Relaxed structures from a DFT study of Ce on Ga's site in GaAlAs2 (P-4m2)

They can include metastable forms and reference structures, such as a clean host or a free molecule. Learned potentials proposed many of the starting structures, and made any amorphous part.

A periodic cell (Al12As24CeGa11, charge +1), relaxed in r2SCAN with forces of up to 0.16 eV/Å left:
48
Lattice="-4.0142 -8.0284 -5.6691 4.0142 -8.0284 5.6691 -8.0284 4.0142 5.6691" pbc="T T T"
Al -6.115 -5.988 -2.772
Al -2.03 -10.145 -2.729
Al -2.015 -5.876 -2.74
As -2.026 -7.999 -1.491
As -1.988 -12.114 -1.358
As -6.057 -8.021 -1.419
As -5.977 -3.972 -1.416
As -1.993 -3.933 -1.334
Ga -7.962 -3.992 -0.088
Ga -4.016 -7.992 -0.049
Ga 0.007 -4.13 0.042
Ga -4.008 -4.003 0.055
Ce -11.237 -4.028 0.508
As -3.961 -9.991 1.339
As -8.136 -6.01 1.369
As -4.037 -6.028 1.418
As -8.134 -1.995 1.366
As -4.061 -1.989 1.426
As 0.048 -9.966 1.452
As 0.022 -6.093 1.471
As -0.069 -13.737 1.612
As -0.108 -2.311 1.638
Al -5.989 -9.944 2.678
Al -1.992 -10.003 2.808
Al -6.078 -5.999 2.793
Al -2.022 -6.046 2.843
Al -6.092 -2.015 2.799
Al 2.058 -6.114 2.91
Al -2.141 -2.059 2.938
As -5.776 -12.037 3.874
As -6.043 -8.017 4.193
As -6.063 -4.011 4.21
As -6.079 -0.007 4.217
As -1.959 -8.041 4.251
As -2.062 -4.069 4.292
As 2.276 -8.042 4.409
Ga 0.134 -8.055 5.611
Ga -4.018 -8.017 5.602
Ga -4.076 -0.02 5.638
Ga -7.999 -7.908 5.682
Ga -8.034 -4.009 5.658
Ga -4.067 -4.046 5.671
Ga -0.025 -4.024 5.674
As 0.027 -6.065 7.029
As -4.052 -6.055 7.062
As -4.046 -2.013 7.056
Al -1.995 -6.112 8.364
Al -5.966 -5.943 8.577

A periodic cell (Al12As24CeGa11, charge -1, atomic moments summing to 1.3 μB), relaxed in r2SCAN with forces of up to 0.32 eV/Å left:
48
Lattice="-4.0142 -8.0284 -5.6691 4.0142 -8.0284 5.6691 -8.0284 4.0142 5.6691" pbc="T T T"
Al -1.969 -10.07 -2.771
Al -6.043 -5.984 -2.781
Al -1.955 -5.952 -2.756
As -1.99 -8.012 -1.453
As -2 -12.098 -1.413
As -6.003 -8.027 -1.434
As -5.999 -3.985 -1.372
As -1.959 -3.949 -1.381
Ce -0.044 -16.007 0.003
Ga -7.983 -8.038 0.03
Ga -3.98 -8.007 -0.025
Ga -0.012 -8.019 -0.007
Ga -7.983 -3.988 0.037
Ga -3.976 -4.01 0.014
As -3.979 -10.018 1.349
As -0.042 -10.03 1.34
As -0.047 -6.016 1.349
As -8.031 -6.014 1.424
As -4.017 -6.018 1.41
As -8.029 -1.99 1.446
As -4.011 -2.017 1.43
As 0.018 -2.225 1.626
As 0.029 -13.754 1.661
Al 1.944 -10.084 2.75
Al -5.965 -10.02 2.765
Al -2.009 -10.044 2.821
Al -6.02 -6.029 2.831
Al -2.014 -6.033 2.828
Al 1.935 -6.003 2.759
Al -6.011 -2 2.85
Al -2.026 -2.046 2.887
As -5.753 -12.051 4.047
As 1.692 -8.052 3.981
As -6.031 -8.049 4.228
As -2.068 -8.044 4.232
As -6.032 -4.02 4.24
As -2.055 -4.053 4.276
As -5.983 0.01 4.258
Ga -0.061 -8.066 5.648
Ga -8.034 -8.015 5.652
Ga -4.037 -8.036 5.67
Ga -4.047 -4.043 5.698
Ga -0.012 -4.033 5.661
Ga -7.991 0.008 5.676
As 0.04 -6.063 7.039
As -4.024 -6.044 7.1
As -4.025 -2.031 7.103
Al -1.951 -6.062 8.449

A periodic cell (Al12As24CeGa11, charge -3, atomic moments summing to 1.3 μB), relaxed in r2SCAN:
48
Lattice="-4.0142 -8.0284 -5.6691 4.0142 -8.0284 5.6691 -8.0284 4.0142 5.6691" pbc="T T T"
Al -2.038 -10.055 -2.838
Al -2.041 -5.983 -2.828
Al -5.988 -5.948 -2.825
As -2.039 -12.084 -1.47
As -5.992 -8.022 -1.463
As -2.005 -8.02 -1.466
As -5.947 -3.964 -1.383
As -1.991 -3.961 -1.439
Ga -0.067 -12.109 -0.026
Ga -0.04 -8.051 0.03
Ga -7.973 -8.024 -0.006
Ga -3.992 -8.024 -0.016
Ga -3.968 -4.012 0.025
Ga -7.905 -3.978 0.057
As -0.071 -10.113 1.34
As -0.042 -5.975 1.335
As -0.001 -14.028 1.443
As -3.97 -10.032 1.372
As -8.011 -6.018 1.443
As -3.986 -6.026 1.425
As 0.007 -2.021 1.433
As -8.038 -1.97 1.466
As -4.044 -2.131 1.555
Al -5.937 -10.031 2.822
Al 1.932 -10.029 2.769
Al -1.971 -2.07 2.847
Al -2.006 -9.955 2.883
Al -1.988 -6.131 2.886
Al -5.998 -6.032 2.854
Al -6.048 -2.011 2.895
As 1.021 -8.025 3.74
As -5.78 -11.992 4.229
As -6.059 -8.038 4.253
As -2.016 -4.074 4.261
As -6.05 -4.03 4.287
As -5.993 0.033 4.256
As -1.924 -8.046 4.385
Ce 3.522 -8.014 5.02
Ga -3.996 -8.021 5.617
Ga -4.008 -4.04 5.692
Ga -0.006 -4.042 5.665
Ga -8.03 0.056 5.659
Ga 0.955 -8.08 6.319
As -4.017 -6.026 7.135
As 0.011 -5.966 7.146
As -3.985 -2.011 7.1
Al -6.062 -2.014 8.429
Al -1.959 -5.963 8.531

A periodic cell (Al12As24CeGa11, charge -3, atomic moments summing to 2 μB), relaxed in r2SCAN:
48
Lattice="-4.0142 -8.0284 -5.6691 4.0142 -8.0284 5.6691 -8.0284 4.0142 5.6691" pbc="T T T"
Al -1.988 -10.055 -2.8
Al -5.933 -5.962 -2.811
Al -1.999 -5.989 -2.777
As -2.003 -12.082 -1.437
As -5.945 -8.006 -1.443
As -1.95 -8.026 -1.426
As -5.976 -3.988 -1.358
As -1.974 -3.97 -1.403
Ga -0.02 -12.166 -0.018
Ga -3.973 -12.041 0.026
Ga -7.946 -8.02 -0.021
Ga -3.945 -8.021 0.015
Ga -8.001 -3.984 0.031
Ga -3.962 -4.018 0.049
Ga 0.013 -8.049 0.074
As 0 -10.161 1.334
As 0.043 -5.942 1.338
As -3.947 -10.023 1.43
As -7.992 -6.024 1.438
As 0.054 -14.07 1.475
As -3.944 -6.03 1.464
As -3.992 -2.069 1.531
As -8.019 -1.981 1.475
As 0.065 -1.98 1.458
Al -5.955 -10.075 2.85
Al -1.924 -10.024 2.867
Al -1.896 -6.068 2.873
Al -5.981 -6.034 2.857
Al -6.014 -2.001 2.899
Al -1.909 -2.037 2.862
As 0.991 -8.039 3.542
As -6.035 -8.056 4.238
As -5.982 -12.006 4.303
As -2.026 -8.056 4.339
As -6.021 -4.026 4.28
As -1.973 -4.044 4.271
As -5.976 0.044 4.253
Ce 3.262 -8.018 5.153
Ga -4.039 -8.026 5.674
Ga -3.984 -4.028 5.679
Ga -7.998 0.093 5.675
Ga 0.039 -8.054 5.816
As -3.977 -6.025 7.107
As 0.041 -5.983 7.149
As -3.947 -1.997 7.065
Al -6.016 -6.069 8.443
Al -5.962 -1.987 8.45
Al -1.962 -5.938 8.556

A periodic cell (Al12As24CeGa11, charge -2, atomic moments summing to 0.9 μB), relaxed in r2SCAN with forces of up to 0.22 eV/Å left:
48
Lattice="-4.0142 -8.0284 -5.6691 4.0142 -8.0284 5.6691 -8.0284 4.0142 5.6691" pbc="T T T"
Al -2.025 -10.067 -2.859
Al -2.019 -5.969 -2.839
Al -6.018 -5.942 -2.8
As -2.053 -12.11 -1.487
As -6.004 -8.03 -1.454
As -2.022 -8.022 -1.487
As -1.999 -3.939 -1.451
As -5.948 -3.958 -1.374
Ga -0.069 -12.071 -0.048
Ga -7.971 -8.031 0.021
Ga -3.999 -8.02 -0.02
Ga -0.052 -8.042 -0.006
Ga -3.967 -4.015 0.025
Ga -7.89 -3.978 0.072
As -0.115 -10.088 1.316
As -0.101 -5.979 1.306
As -3.975 -10.029 1.364
As -8.003 -6.02 1.445
As -4.002 -6.029 1.42
As -0.011 -13.94 1.488
As -4.043 -2.133 1.544
As -0.007 -2.072 1.454
As -8.025 -1.968 1.465
Al 1.889 -10.038 2.699
Al -5.924 -10.029 2.821
Al -2.028 -9.951 2.889
Al -2.022 -6.123 2.89
Al -5.998 -6.033 2.859
Al -1.994 -2.082 2.863
Al -6.038 -2.015 2.895
As 1.132 -8.029 3.752
As -5.741 -12.012 4.208
As -6.039 -8.039 4.264
As -2.03 -4.076 4.275
As -6.043 -4.03 4.293
As -5.981 0.019 4.269
As -1.904 -8.038 4.38
Ce 3.632 -7.969 5.166
Ga -3.971 -8.025 5.622
Ga -8.034 0.041 5.636
Ga -4.014 -4.047 5.712
Ga -0.015 -4.041 5.662
Ga 0.973 -8.095 6.325
As -4.018 -6.032 7.149
As 0.017 -5.976 7.127
As -3.994 -2.026 7.126
Al -6.128 -2.012 8.35
Al -1.943 -5.99 8.521

A periodic cell (Al12As24CeGa11, charge -2, atomic moments summing to 1.7 μB), relaxed in r2SCAN:
48
Lattice="-4.0142 -8.0284 -5.6691 4.0142 -8.0284 5.6691 -8.0284 4.0142 5.6691" pbc="T T T"
Al -1.994 -10.041 -2.811
Al -5.955 -5.971 -2.799
Al -2.002 -6.001 -2.781
As -2.001 -12.067 -1.448
As -5.958 -8.017 -1.435
As -1.965 -8.027 -1.424
As -5.979 -3.99 -1.357
As -1.982 -3.982 -1.406
Ga -0.025 -12.117 -0.018
Ga -3.98 -12.044 0.017
Ga -7.962 -8.02 -0.009
Ga -3.955 -8.018 0.013
Ga -7.982 -3.991 0.048
Ga -3.97 -4.025 0.046
Ga 0.007 -8.041 0.055
As -0.013 -10.128 1.341
As 0.01 -5.949 1.334
As -3.937 -10.024 1.414
As -7.997 -6.023 1.443
As 0.038 -14.013 1.495
As -3.957 -6.03 1.463
As -3.995 -2.081 1.525
As -8.023 -1.994 1.477
As 0.041 -2.016 1.471
Al -5.933 -10.061 2.83
Al -1.941 -10.023 2.874
Al -1.923 -6.067 2.877
Al -5.986 -6.03 2.859
Al -6.015 -2.014 2.891
Al -1.931 -2.043 2.872
As 1.088 -8.025 3.581
As -6.029 -8.054 4.242
As -5.978 0.032 4.249
As -5.908 -12.016 4.253
As -6.022 -4.027 4.283
As -1.989 -4.047 4.282
As -2.006 -8.049 4.353
Ce 3.376 -7.995 5.171
Ga -4.034 -8.037 5.681
Ga -4 -4.035 5.693
Ga -8.008 0.077 5.667
Ga 0.07 -8.067 5.82
As -3.985 -6.03 7.12
As 0.05 -5.989 7.13
As -3.95 -2.001 7.082
Al -6.04 -6.083 8.439
Al -5.999 -1.952 8.417
Al -1.945 -5.967 8.527

A periodic cell (Al12As24CeGa11, atomic moments summing to 1 μB), relaxed in r2SCAN:
48
Lattice="-4.0142 -8.0284 -5.6691 4.0142 -8.0284 5.6691 -8.0284 4.0142 5.6691" pbc="T T T"
Al -6.109 -5.97 -2.772
Al -2.025 -10.134 -2.735
Al -2.005 -5.874 -2.743
As -2.012 -7.995 -1.498
As -1.98 -12.111 -1.357
As -6.042 -8.019 -1.431
As -5.991 -3.968 -1.382
As -1.969 -3.933 -1.32
Ga -3.998 -7.991 -0.064
Ga -7.987 -3.988 -0.058
Ga -4 -4.008 0.048
Ga 0.021 -4.094 0.063
Ce -11.409 -4.011 0.387
As -3.961 -9.979 1.331
As 0.031 -9.966 1.422
As 0.014 -6.091 1.45
As -8.119 -6.015 1.386
As -4.035 -6.034 1.42
As -8.115 -1.984 1.387
As -4.049 -1.997 1.434
As -0.051 -13.686 1.681
As -0.081 -2.344 1.696
Al -5.977 -9.965 2.693
Al -1.997 -10.017 2.811
Al -6.073 -6.008 2.8
Al -2.021 -6.039 2.841
Al -6.081 -2.002 2.809
Al 2.031 -9.987 2.883
Al 2.032 -6.096 2.888
Al -2.116 -2.069 2.936
As -5.696 -12.042 3.848
As -6.038 -8.028 4.204
As -1.973 -8.041 4.241
As -6.05 -4.01 4.214
As -6.059 0.007 4.229
As 2.192 -8.052 4.333
As -2.075 -4.072 4.309
Ga 0.108 -8.075 5.597
Ga -4.015 -8.026 5.616
Ga -4.051 -0.006 5.645
Ga -8.008 -7.941 5.69
Ga -4.07 -4.051 5.69
Ga -8.04 -4.003 5.65
Ga -0.021 -4.028 5.677
As 0.033 -6.09 7.011
As -4.049 -6.063 7.077
As -4.041 -2.007 7.064
Al -1.975 -6.097 8.373

A periodic cell (Al12As24CeGa11, charge +1), relaxed in r2SCAN with forces of up to 0.15 eV/Å left:
48
Lattice="-4.0142 -8.0284 -5.6691 4.0142 -8.0284 5.6691 -8.0284 4.0142 5.6691" pbc="T T T"
Al -6.071 -6.017 -2.694
As -1.984 -12.125 -1.437
As -5.98 -8.075 -1.383
As -1.955 -8.057 -1.422
As -5.96 -4.007 -1.33
As -1.924 -3.973 -1.329
Ga -3.949 -8.031 -0.001
Ga -0.026 -11.97 0.06
Ga -7.974 -8.101 0.055
Ga -7.901 -4.064 0.113
Ga -3.947 -4.05 0.061
As 0.067 -1.756 1.315
As -3.905 -10.068 1.366
As 0.02 -9.989 1.408
As -0.024 -5.935 1.365
As -8 -6.099 1.473
As -3.994 -6.072 1.468
As -3.967 -2.053 1.475
As -7.994 -2.04 1.479
As 0.037 -13.743 1.806
Al -5.861 -10.139 2.765
Al 1.923 -6.075 2.767
Al -10.05 -6.036 2.808
Al -1.888 -1.996 2.793
Al -1.965 -10.071 2.869
Al -6.008 -6.128 2.887
Al -1.978 -6.039 2.86
Al -5.973 -2.079 2.884
Al -9.909 -1.966 2.985
As -5.652 -12.202 4.096
As 1.746 -8.153 4.094
As -1.963 -4.014 4.231
As -6.037 -8.192 4.293
As -2.047 -8.062 4.254
As -5.975 -4.098 4.274
As -5.963 -0.072 4.292
Ce -7.962 -11.289 5.234
Ga -4.019 -8.099 5.692
Ga -0.072 -8.127 5.691
Ga -3.956 -4.073 5.681
Ga 0.029 -4.08 5.659
Ga -7.99 -3.965 5.668
Ga -7.955 0.177 5.723
As 0.085 -6.104 7.049
As -3.96 -6.09 7.093
As -3.979 -2.106 7.169
Al -1.909 -6.184 8.446
Al -5.997 -6.129 8.442

A periodic cell (Al12As24CeGa11, charge +1), relaxed in r2SCAN with forces of up to 0.24 eV/Å left:
48
Lattice="-4.0142 -8.0284 -5.6691 4.0142 -8.0284 5.6691 -8.0284 4.0142 5.6691" pbc="T T T"
Al -6.017 -5.898 -2.767
As -5.951 -8.029 -1.516
As -1.98 -8.042 -1.467
As -1.988 -12.107 -1.437
As -1.994 -3.952 -1.432
As -6.093 -3.931 -1.378
Ga -3.98 -8.049 -0.03
Ga -8.15 -3.996 0.003
Ga -4.014 -4.011 -0.034
Ce -0.743 0.043 0.457
As -0.034 -10.017 1.317
As -0.023 -6.024 1.303
As -3.92 -1.979 1.347
As -4.045 -10.057 1.396
As -7.987 -6.041 1.362
As -3.997 -6.024 1.358
As -7.996 -1.988 1.407
As 0.087 -13.709 1.6
As 0.118 -2.296 1.556
Al -6.049 -10.094 2.848
Al -2.02 -10.04 2.77
Al -5.987 -6.027 2.773
Al -1.995 -6.019 2.76
Al -5.954 -1.992 2.771
Al -9.907 -6.08 2.87
Al -1.972 -2.112 2.872
Al -9.929 -1.962 2.895
As 1.752 -8.014 3.877
As -5.997 -8.035 4.182
As -2.066 -8.026 4.164
As -5.989 -4.013 4.17
As -5.978 0.004 4.176
As -2.005 -4.086 4.255
As -6.232 -12.047 4.352
Ga -7.997 -7.965 5.571
Ga -4.025 -8.034 5.635
Ga -0.094 -8.005 5.56
Ga -7.993 -4.008 5.592
Ga -4.029 -4.03 5.638
Ga 0.021 -4.017 5.645
Ga -7.993 -0.047 5.567
Ga -3.974 -0.011 5.595
As -3.993 -6.034 7.041
As -3.984 -2.007 7.015
As 0.043 -6.021 7.065
Al -6.054 -6.092 8.343
Al -6.043 -1.923 8.32
Al -2.015 -5.974 8.515

A periodic cell (Al12As24CeGa11, atomic moments summing to 0.9 μB), relaxed in r2SCAN with forces of up to 0.17 eV/Å left:
48
Lattice="-4.0142 -8.0284 -5.6691 4.0142 -8.0284 5.6691 -8.0284 4.0142 5.6691" pbc="T T T"
Ce -4.063 -8.061 -5.521
Al -1.957 -10.127 -2.764
Al -6.065 -5.987 -2.77
Al -1.957 -5.966 -2.753
As -1.999 -8.046 -1.467
As -1.996 -12.131 -1.396
As -6.018 -8.059 -1.446
As -6.028 -3.996 -1.376
As -1.993 -3.974 -1.372
Ga -3.994 -8.042 -0.039
Ga -8.013 -4.023 0.022
Ga -4.009 -4.041 0.019
As -4.002 -10.044 1.36
As -0.041 -10.044 1.358
As -8.039 -6.059 1.412
As -4.021 -6.058 1.408
As -0.037 -6.078 1.363
As -8.046 -2.015 1.431
As -4.014 -2.027 1.417
As 0.017 -13.732 1.677
As 0.001 -2.387 1.691
Al -2.024 -10.066 2.811
Al 1.944 -10.099 2.763
Al -5.993 -10.043 2.767
Al -6.027 -6.055 2.819
Al -2.019 -6.057 2.82
Al -6.023 -2.033 2.825
Al -2.064 -2.107 2.912
As 1.771 -8.065 4.028
As -5.831 -12.074 4.069
As -6.037 -8.067 4.22
As -2.063 -8.067 4.221
As -6.033 -4.048 4.224
As -6.018 -0.026 4.231
As -2.064 -4.101 4.298
Ga -0.06 -8.072 5.621
Ga -8.033 -8.017 5.648
Ga -8.037 -4.044 5.642
Ga -4.044 -8.059 5.651
Ga -4.059 -4.078 5.695
Ga -0.012 -4.053 5.66
Ga -8.019 -0.072 5.655
Ga -4.013 -0.039 5.655
As -4.039 -6.082 7.095
As 0.025 -6.08 7.05
As -4.025 -2.043 7.074
Al -1.977 -6.081 8.443
Al -6.071 -2.012 8.427

A periodic cell (Al12As24CeGa11, atomic moments summing to 0.9 μB), relaxed in r2SCAN with forces of up to 0.23 eV/Å left:
48
Lattice="-4.0142 -8.0284 -5.6691 4.0142 -8.0284 5.6691 -8.0284 4.0142 5.6691" pbc="T T T"
Al -6.073 -5.952 -2.791
As -6.015 -8.016 -1.466
As -1.974 -7.996 -1.508
As -1.958 -12.091 -1.404
As -5.986 -3.956 -1.403
As -1.949 -3.935 -1.372
Ga -3.972 -7.995 -0.089
Ga -7.976 -3.975 -0.037
Ga -3.976 -3.995 -0.001
Ce -11.741 -3.977 0.206
As -3.946 -9.99 1.304
As 0.021 -9.977 1.371
As 0.015 -6.062 1.382
As -8.046 -6.01 1.37
As -4.001 -6.021 1.376
As -8.056 -1.972 1.386
As -4.011 -1.988 1.399
As 0 -13.654 1.674
As -0.013 -2.348 1.673
Al -5.946 -9.973 2.687
Al -1.988 -10.022 2.783
Al -6.019 -6.009 2.779
Al -1.997 -6.023 2.796
Al -6.028 -1.997 2.788
Al -9.986 -6.087 2.888
Al -2.069 -2.064 2.895
Al -9.984 -1.883 2.893
As -5.708 -12.032 3.901
As 1.989 -8.037 4.149
As -6.012 -8.026 4.18
As -1.997 -8.03 4.195
As -6.017 -4.007 4.191
As -6.014 0.012 4.199
As -2.041 -4.064 4.271
Ga -4.005 -8.021 5.6
Ga 0.031 -8.047 5.586
Ga -7.99 -7.947 5.643
Ga -8.012 -4.003 5.622
Ga 0.012 -4.022 5.635
Ga -4.013 0 5.626
Ga -4.037 -4.038 5.661
Ga -7.981 -0.055 5.668
As 0.054 -6.061 7.004
As -4.015 -6.05 7.049
As -4.002 -2.002 7.042
Al -1.95 -6.073 8.372
Al -6.011 -6.018 8.458
Al -6.007 -2.013 8.462

A periodic cell (Al12As24CeGa11, charge -1, atomic moments summing to 1.3 μB), relaxed in r2SCAN with forces of up to 0.18 eV/Å left:
48
Lattice="-4.0142 -8.0284 -5.6691 4.0142 -8.0284 5.6691 -8.0284 4.0142 5.6691" pbc="T T T"
Al -6.04 -6.009 -2.811
As -6.005 -8.057 -1.467
As -2.005 -8.04 -1.489
As -2.021 -12.131 -1.443
As -6.013 -4.013 -1.402
As -1.988 -3.975 -1.414
Ga -3.984 -8.043 -0.044
Ga -3.998 -4.054 -0.011
Ga -7.999 -4.022 0.007
As -0.056 -10.073 1.293
As -3.997 -10.047 1.341
As -0.058 -6.034 1.3
As -8.045 -6.058 1.393
As -4.023 -6.053 1.39
As -4.01 -2.071 1.413
As -8.042 -2.017 1.408
As 0.022 -13.787 1.609
As 0.011 -2.28 1.606
Al 1.92 -6.021 2.711
Al -5.988 -10.065 2.753
Al -2.011 -10.067 2.795
Al -6.033 -6.058 2.8
Al -2.016 -6.068 2.805
Al -6.024 -2.042 2.813
Al -10.005 -6.089 2.87
Al -2.033 -2.087 2.872
Al -9.997 -1.968 2.874
As 1.681 -8.077 3.908
As -5.813 -12.083 4.07
As -6.033 -8.078 4.192
As -2.043 -8.074 4.215
As -6.042 -4.052 4.214
As -5.995 -0.025 4.213
As -2.07 -4.092 4.261
Ga -8.052 -8.051 5.6
Ga -4.03 -8.061 5.628
Ga -0.021 -8.102 5.646
Ce 3.866 -8.023 5.637
Ga -0.026 -4.053 5.64
Ga -8.052 -4.036 5.627
Ga -8.012 -0.009 5.62
Ga -4.062 -4.083 5.679
Ga -3.984 -0.046 5.654
As 0.036 -6.08 7.017
As -4.028 -6.085 7.076
As -4.035 -2.058 7.067
Al -6.1 -6.107 8.373
Al -1.958 -6.077 8.431

A periodic cell (Al12As24CeGa11, charge -1, atomic moments summing to 1.4 μB), relaxed in r2SCAN with forces of up to 0.12 eV/Å left:
48
Lattice="-4.0142 -8.0284 -5.6691 4.0142 -8.0284 5.6691 -8.0284 4.0142 5.6691" pbc="T T T"
Al -1.998 -10.095 -2.794
Al -6.053 -6.112 -2.8
As -2.017 -8.029 -1.46
As -2.017 -12.132 -1.426
As -6.039 -8.097 -1.397
As -6.054 -4.068 -1.396
As -1.947 -3.955 -1.363
Ga -4.007 -8.055 -0.013
Ga -8.028 -4.04 0.019
Ga -4.013 -4.035 -0.024
Ce -0.209 -15.574 0.228
As -0.036 -9.971 1.305
As -4.008 -10.072 1.376
As -8.05 -6.062 1.43
As -4.018 -6.042 1.398
As -0.048 -5.974 1.365
As -4.008 -2.053 1.424
As -8.036 -2.021 1.422
As 0.033 -2.073 1.518
As 0.029 -13.311 1.887
Al -5.995 -10.136 2.806
Al -2.007 -10.115 2.802
Al -2.024 -6.07 2.824
Al 1.928 -6.076 2.773
Al -6.023 -6.049 2.797
Al -1.987 -2.065 2.849
Al -6.013 -2.026 2.827
Al -9.955 -1.934 2.921
As 1.746 -8.106 4.035
As -5.951 -12.115 4.201
As -6.012 -8.079 4.167
As -2.068 -8.101 4.21
As -6.038 -4.042 4.218
As -2.04 -4.08 4.251
As -6.002 -0.028 4.256
Ga -4.044 -8.062 5.644
Ga -0.071 -8.107 5.628
Ga -8.006 -7.93 5.567
Ga -8.046 -3.944 5.643
Ga -4.042 -4.077 5.664
Ga -0.013 -4.074 5.666
Ga -4.009 -0.071 5.715
Ga -7.995 0.067 5.698
As 0.005 -6.098 7.047
As -4.02 -6.076 7.081
As -4.041 -2.092 7.117
Al -6.079 -6.092 8.406
Al -1.98 -6.066 8.49

A periodic cell (Al12As24CeGa11, charge -2, atomic moments summing to 0.9 μB), relaxed in r2SCAN with forces of up to 0.20 eV/Å left:
48
Lattice="-4.0142 -8.0284 -5.6691 4.0142 -8.0284 5.6691 -8.0284 4.0142 5.6691" pbc="T T T"
Al -2.021 -10.08 -2.827
Al -6.012 -5.984 -2.801
Al -2.024 -6.011 -2.799
As -2.045 -12.137 -1.481
As -5.988 -8.051 -1.45
As -1.994 -8.054 -1.441
As -2.042 -3.962 -1.442
As -5.988 -4.023 -1.341
Ga -0.05 -12.162 -0.062
Ga -3.984 -8.055 0.004
Ga -7.966 -8.035 0.003
Ga -0.029 -8.083 0.074
Ga -4.003 -4.063 0.075
Ga -7.967 -4.016 0.075
As -0.108 -10.192 1.305
As -0.084 -5.952 1.284
As -3.949 -10.054 1.416
As -0.002 -14.014 1.501
As -3.976 -6.078 1.469
As -8.004 -6.049 1.464
As -0.009 -2.072 1.479
As -8.033 -2.014 1.492
As -4.067 -2.17 1.571
Al -5.922 -10.085 2.857
Al -1.969 -10.042 2.905
Al -5.991 -6.056 2.883
Al -1.951 -6.116 2.902
Al -6.05 -2.068 2.93
Al -2 -2.096 2.868
As 1.194 -8.043 3.437
As -5.916 -12.034 4.313
As -5.989 -8.079 4.274
As -6.047 -4.064 4.337
As -2.014 -4.084 4.29
As -5.992 0.003 4.266
As -1.851 -8.083 4.395
Ce 3.386 -8.024 5.225
Ga -8.063 0.066 5.618
Ga -3.929 -8.074 5.672
Ga -4.008 -4.067 5.723
Ga -0.006 -4.053 5.698
Ga 0.411 -8.13 5.92
As -3.971 -6.072 7.131
As 0.004 -5.992 7.144
As -3.941 -2.019 7.095
Al -6.097 -6.125 8.299
Al -6.072 -1.954 8.27
Al -1.949 -5.977 8.559

A periodic cell (Al12As24CeGa11, charge -1, atomic moments summing to 1.5 μB), relaxed in r2SCAN:
48
Lattice="-4.0142 -8.0284 -5.6691 4.0142 -8.0284 5.6691 -8.0284 4.0142 5.6691" pbc="T T T"
Al -6.113 -5.971 -2.789
Al -2.053 -10.179 -2.739
Al -2.033 -5.815 -2.737
As -2.007 -7.985 -1.523
As -6.064 -8.019 -1.436
As -6.004 -3.971 -1.394
As -1.987 -12.133 -1.347
As -1.985 -3.909 -1.296
Ga -4.001 -7.98 -0.089
Ga -8.028 -3.972 -0.119
Ga 0.024 -11.97 0.038
Ga -0.024 -8.024 -0.014
Ga 0.014 -4.084 0.088
Ga -4.019 -3.993 0.058
Ce -10.908 -4.022 0.641
As -3.964 -9.969 1.316
As 0.04 -9.976 1.433
As -8.135 -6.039 1.38
As -4.045 -6.032 1.419
As -4.075 -1.978 1.436
As -8.137 -1.947 1.393
As 0.02 -6.091 1.459
As -0.069 -13.739 1.644
As -0.112 -2.294 1.661
Al -6 -9.967 2.653
Al -2 -10.014 2.805
Al -2.022 -6.051 2.841
Al -6.1 -6.02 2.792
Al -6.111 -1.986 2.807
Al 2.036 -9.941 2.922
Al 2.042 -6.148 2.927
Al -2.128 -2.07 2.921
As -5.784 -12.045 3.754
As -6.052 -8.042 4.187
As -6.07 -4.01 4.202
As -6.08 0.018 4.227
As -1.965 -8.048 4.253
As -2.082 -4.072 4.301
As 2.32 -8.055 4.415
Ga 0.173 -8.07 5.57
Ga -4.031 -8.023 5.605
Ga -4.073 -0.009 5.645
Ga -4.081 -4.054 5.69
Ga -0.025 -4.039 5.682
As 0.017 -6.104 7.011
As -4.071 -2.011 7.046
As -4.086 -6.069 7.057
Al -2.013 -6.103 8.34

A periodic cell (Al12As24CeGa11, charge -1, atomic moments summing to 1.3 μB), relaxed in r2SCAN with forces of up to 0.27 eV/Å left:
48
Lattice="-4.0142 -8.0284 -5.6691 4.0142 -8.0284 5.6691 -8.0284 4.0142 5.6691" pbc="T T T"
Al -1.967 -10.071 -2.774
Al -6.031 -5.984 -2.783
Al -1.957 -5.956 -2.759
As -1.995 -8.015 -1.451
As -1.999 -12.1 -1.411
As -5.992 -8.029 -1.437
As -6.002 -3.979 -1.382
As -1.973 -3.945 -1.379
Ga -7.975 -8.038 0.026
Ga -3.979 -8.007 -0.014
Ga -0.009 -8.023 -0.008
Ga -7.981 -3.989 0.038
Ga -3.991 -4.019 0.019
As -0.041 -10.042 1.329
As -0.047 -6.009 1.338
As -3.977 -10.01 1.368
As -8.031 -6.018 1.426
As -4.011 -6.02 1.421
As -8.031 -1.987 1.442
As -4.006 -2.041 1.446
As 0.03 -13.787 1.642
As 0.021 -2.23 1.621
Al -5.964 -10.023 2.782
Al -1.996 -10.029 2.825
Al -6.016 -6.021 2.831
Al -2.006 -6.038 2.833
Al -6.014 -2.004 2.849
Al -2.015 -2.048 2.889
As 1.653 -8.043 3.94
As -5.79 -12.044 4.091
As -6.024 -8.04 4.228
As -6.026 -4.018 4.245
As -2.044 -8.039 4.255
As -2.052 -4.055 4.277
As -5.974 0.008 4.256
Ce 3.86 -7.998 5.61
Ga -0.032 -8.067 5.684
Ga -8.031 -8.028 5.65
Ga -4.029 -8.032 5.669
Ga -4.043 -4.046 5.7
Ga -0.012 -4.016 5.665
Ga -7.995 0.012 5.663
As 0.041 -6.036 7.05
As -4.011 -6.042 7.104
As -4.011 -2.031 7.097
Al -6.079 -6.079 8.402
Al -6.086 -1.969 8.401
Al -1.948 -6.047 8.466
